{"compound": "silicon-I", "system": "As_{Si}-As_{Si}, net spin 1 μB at charge +1 and 0 μB at charge 0", "method": "DD-r²SCAN", "remark": "it has rearranged away from the named sites; the pair isn't bound at some charges; such values missed their lab check", "Franck–Condon shift dFC in charge state +1, from the geometry of charge state 0 [eV]": 0.73, "Franck–Condon shift dFC in charge state 0, from the geometry of charge state +1 [eV]": 0.08}